First-principles data

We ran r2SCAN on Ho$_{3}$HgN in Cmcm and found that its size of the change of volume for each F atom added is 7.0 Å³.